DFT results

WC gives 4H-elemental silver [P63/mmc] (+2.4% [11-20] uniaxial strain) a density of states within about 0.2 eV of the Fermi level of 0.280 states/eV per atom and a mean Fermi velocity of 13.36 10⁵ m/s.

MACE-MPA-0 (machine-learned potential) gives VNb3 [Fm-3m] a lowest optical phonon at the zone centre (negative if imaginary) of 133.6 cm⁻¹.

r2SCAN meta-GGA gives gamma-TiCu [P4/nmm] (-1.5% biaxial strain in the (110) plane) a lattice constant a of 3.095 Å, a lattice constant c of 5.774 Å, a density of 6.693 g/cm³, a mean distance to the nearest neighbour of 2.543 Å, a shortest distance from Cu to its first shell of neighbours of 2.504 Å and a longest distance from Cu to its first shell of neighbours of 2.678 Å. Experimentally, unstrained TiCu (amorphous) has a density of 6.25 g/cm³. Experimentally, unstrained TiCu (B11, P4/nmm) has a = 3.108 Å.

DFT (PBEsol) gives MoPt2-type VNi2 ((001) in-plane biaxial strain of -0.8%) (remark: without LO-TO splitting) a highest zone-center phonon of 286 cm-1.